Computed values

Q: What does HSEsol give for a (110)-oriented tetragonal cerium(IV) silicate surface (I4$_1$/amd, No. 141) (film 9.9 angstroms in thickness)?
A: The CBM depth below vacuum is 5.14 eV.

Q: What does MS1 give for the (001) surface of perovskite SrIrO3 (Pnma) (11.0 Å film)?
A: The ionization energy is 5.00 eV.

Task: estimate the DFT-PBEsol result for Pb at the In position ($\mathrm{Pb_{In}}$) in orthorhombic K$_2$NaInSb$_2$ (Cmce, No. 64) (1 of 4 replaced) (remark: doubtful).
Answer: cell spin magnetic moment 0.310 μB and maximum site-projected spin moment 0.029 μB

Task: estimate the hybrid DFT (HSE06) result for a (010)-oriented monoclinic Rb$_2$TiBr$_4$I$_2$ surface (C2/m, No. 12) (film 7.5 angstroms in thickness).
Answer: CBM depth below vacuum 4.33 eV

Task: estimate the hybrid DFT (HSE06) result for P at the C position ($\mathrm{P_{C}}$) in orthorhombic molybdenum borocarbide (Cmcm, No. 63) (1 of 8 replaced).
Answer: DOS within ~0.4 eV of E$_F$ 0.284 states/eV per atom

Task: estimate the hybrid DFT (HSE06) result for Mo at the Nb position ($\mathrm{Mo_{Nb}}$) (6-fold site) in Dion–Jacobson phase CsSr$_2$Nb$_3$O$_{10}$ (1 of 6 replaced) (remark: doubtful).
Answer: cell spin magnetic moment 0.500 μB and maximum site-projected spin moment 0.332 μB

Q: What does hybrid DFT (HSE06) give for tetragonal PtCu$_6$Zn (P4/mmm, No. 123)?
A: The DOS within ~0.4 eV of E$_F$ is 0.225 states/eV per atom.

Q: What does DFT-PBEsol give for a neutral Sn-on-Se antisite (site 7 of 8) in a sheet of Zr2TaSnSe8 (36-atom cell)?
A: The DOS within ~0.4 eV of E$_F$ is 0.228 states/eV per atom.

Task: estimate the WC result for zeta′-Au$_5$Sn.
Answer: DOS within ~0.4 eV of E$_F$ 0.284 states/eV per atom

Task: estimate the DFT-PBEsol result for a (010) surface slab of TlCdSb (thickness ~10 Å, Na replacing the outermost Tl atoms).
Answer: theoretical E$_g$ 0.67 eV

Q: What does HISS give for a (11-20)-oriented rhombohedral FrCrSe$_2$ surface (R-3m, No. 166) (film 7.7 angstroms in thickness)?
A: The ionization energy is 4.01 eV.

Q: What does DFT (r2SCAN) give for Si at the Al position ($\mathrm{Si_{Al}}$) in tetragonal sodium tetraiodoaluminate (I-4, No. 82) (1 of 8 replaced)?
A: The cell spin magnetic moment is 1 μB and the maximum site-projected spin moment is 0.257 μB.

Q: What does LAK give for a neutral P vacancy ($\mathrm{V_{P}}$) (site 1 of 2) in tetragonal Al$_4$P$_2$AsSb (I-4, No. 82) (40-atom supercell, referenced to the pure elements) (remark: doubtful: it includes the strain energy of another functional's geometry)?
A: The E$_{form}$ is 3.82 eV.

Task: estimate the DFT-PBEsol result for Cu at the Ga position ($\mathrm{Cu_{Ga}}$) in zinc blende gallium nitride (1 of 16 replaced).
Answer: theoretical largest spacing between adjacent energy levels near the Fermi level 1.105 eV and theoretical HOMO-LUMO gap 0.000 eV
When undoped GaN (zincblende, F-43m) is measured, the band gap is 3.28 eV.

Task: estimate the DFT (LDA) result for Si at the Ru position ($\mathrm{Si_{Ru}}$) in orthorhombic ruthenium diboride (x_Si = 25%).
Answer: DOS within ~0.4 eV of E$_F$ 0.325 states/eV per atom

Q: What does DFT-PBEsol give for a (10-10)-oriented hexagonal U$_2$Co$_3$Si surface (P6$_3$/mmc, No. 194) (film 8.7 angstroms in thickness)?
A: The vacuum work function is 3.54 eV.

Task: estimate the BEEF-vdW result for a neutral Al-on-Ag antisite ($\mathrm{Al_{Ag}}$) in trigonal Ti$_2$AgAl$_3$ (P3m1, No. 156) (24 atoms/cell).
Answer: DOS within ~0.4 eV of E$_F$ 0.723 states/eV per atom

Q: What does DFT (r2SCAN) give for the (11-20) surface plane of rhombohedral cesium hexafluoroiodate(V) (R-3, No. 148) (film 16.2 angstroms in thickness)?
A: The mean distance to the closest neighbouring atom is 2.100 Å, the extent of the slab's atomic coordinates along the surface normal is 14.17 Å and the min. internuclear distance is 1.894 Å.

Q: What does AK13 give for monoclinic InGa$_5$PAs$_5$ (Pm, No. 6)?
A: The theoretical largest spacing between adjacent energy levels near the Fermi level is 1.319 eV and the theoretical HOMO-LUMO gap is 1.319 eV.

Q: What does DFT (r2SCAN) give for hexagonal BaSr$_3$S$_4$ (P6$_3$/mmc, No. 194)?
A: The volume is 29.0 Å³ per atom.

Task: estimate the DFT (r2SCAN) result for a (001)-oriented monoclinic WSi$_2$O$_6$ surface (C2/c, No. 15) (film 4.8 angstroms in thickness).
Answer: CBM depth below vacuum 5.34 eV

Q: What does DFT-PBEsol give for a neutral Ge-on-Sn antisite ($\mathrm{Ge_{Sn}}$) in orthorhombic GeSiCSn (I2$_1$2$_1$2$_1$, No. 24) (32-atom supercell, referenced to the pure elements)?
A: The E$_{form}$ is -0.27 eV.

Task: estimate the r²SCAN+SOC result for a (001)-oriented orthorhombic TiWSi surface (Pnma, No. 62) (film 8.0 angstroms in thickness).
Answer: theoretical E$_g$ 0.00 eV

Task: estimate the HSE06+D3(BJ) result for a neutral Zr vacancy ($\mathrm{V_{Zr}}$) in trigonal HfZrSe$_2$Te$_2$ (P-3m1, No. 164) (48 atoms/cell) (remark: doubtful: the cell, or its vacuum, may be too small for this result).
Answer: DOS within ~0.4 eV of E$_F$ 0.092 states/eV per atom